Computed values

Task: estimate the r²SCAN+rVV10 result for (Ca, Ti)-codoped w-AlN with Ca on 16.7% and Ti on 16.7% of cation sites ((0001) film with ε_xx = ε_yy = 0% in the film plane, one Al32Ca8Ti8N48 SQS supercell, all dipoles reversed together via the layered hexagonal structure).
Answer: mean anion–cation relative displacement 1.138 angstrom and average effective charge carried by an anion during switching -3.04 e

Task: estimate the ωB97X-D3(BJ) result for the metathesis reaction WHCl5 + BH3 → WH2Cl4 + BH2Cl in the gas phase.
Answer: d(W-Cl) for the reacting bond of reactant 1 2.28 angstrom, first-reactant Mayer bond order for the W–Cl bond that undergoes reaction 1.12, W partial charge in the first reactant (Hirshfeld scheme) 0.53 e, internuclear distance of the reacting B–H bond in the second reactant 1.20 angstrom, BO_Mayer(B–H) of the reacting bond in reactant 2 0.98 and charge on the boron centre in the second reactant by Hirshfeld partitioning 0.18 e

Task: estimate the rev-vdW-DF2 result for SiH2Cl2* → SiHCl2* + H* on Ni/Si-terminated NiSi(111) with 0.6 iPr-dad per nm² (1.54 nm² cell, iPr-dad: 1,4-diisopropyl-1,4-diazabutadiene) (remark: this method missed its lab check on clean surfaces' barriers).
Answer: barrier height from the adsorbed reactant to the transition state 0.32 eV, reverse barrier referenced to the products adsorbed separately 1.68 eV and transition-state level on the energy profile, with the gas-phase reactant as zero -0.15 eV

Task: estimate the G0W0@ωB97X-D3(BJ)//ωB97X-D3(BJ) result for gaseous GeCl(NH2)3 (name: triaminochlorogermane).
Answer: binding energy of occupied level 1, counted from the highest, with levels of like energy grouped 10.3 eV, binding energy of occupied level 2, counted from the highest, with levels of like energy grouped 11.8 eV, binding energy of occupied level 3, counted from the highest, with levels of like energy grouped 13.5 eV, binding energy of occupied level 4, counted from the highest, with levels of like energy grouped 14.1 eV, binding energy of occupied level 5, counted from the highest, with levels of like energy grouped 16.9 eV and binding energy of occupied level 6, counted from the highest, with levels of like energy grouped 18.2 eV

Task: estimate the DFT (r2SCAN) result for a Zn atom (bonded to 4 O; 2.59 Å from the defect) at interstitial H (charge -1; as a hydroxyl; nearest metals Ga at 2.4 Å, Zn at 2.6 Å, In at 3.0 Å, Ga at 3.1 Å and Ga at 3.5 Å) in In-Ga-Zn oxide (amorphous, 1:2:1 metal atomic ratio) (remark: such values missed their lab check; a learned potential made the glass; it may ionize in a larger cell; metals trap two of the electrons, and in HSE06 such forms are almost never as stable as charge +1).
Answer: C_Q(⁶⁷Zn) -27.1 MHz and quadrupolar asymmetry parameter η_Q 0.51

Q: What does DLPNO-CCSD(T)/CBS//B3LYP-D4 plus ωB97M-V/SMD solvation give for the combined attack of HF(aq) and H3O⁺(aq) that cleaves the Si–N bond in silicon nitride modeled as the cluster Si(NH2)F2-NH2 (explicit solvation by 3 extra waters, 1 molar etchant in preassociated form, associative channel) (remark: this method missed its lab check)?
A: The Gibbs free energy difference ΔG at 25 °C of transition state 1 (Si-F formation accompanied by H transfer) with respect to the sum of the isolated reactants is 10.4 kJ mol⁻¹.

Q: What does LAK on r²SCAN geometries give for an O atom (bonded to 3 In and 1 Zn; 2.90 Å from the defect) at interstitial H (charge -1; as a hydroxyl; nearest metals Zn at 2.4 Å, Ga at 2.4 Å, In at 2.6 Å, In at 2.8 Å and Zn at 3.0 Å) in In-Ga-Zn oxide (amorphous, 2:1:3 metal atomic ratio) (remark: such values missed their lab check; a learned potential made the glass; metals trap two of the electrons, and in HSE06 such forms are almost never as stable as charge +1)?
A: The ¹⁷O quadrupole coupling C_Q (eQV_zz/h) is 2.55 MHz.

Task: estimate the hybrid DFT (HSE06) result for a nearest-neighbor Hf_Si–Vac_N pair in β-silicon nitride (space group P6_3/m) (N site in a shell of 3 Si, mean radius 1.73 Å, charge states +2 and +1 with net moments of 1 μB and 0 μB respectively) (remark: one charge is never the lowest (negative U); such values missed their lab check).
Answer: structural relaxation energy of the q = +1 state from the atomic positions of the q = +2 state 1.73 eV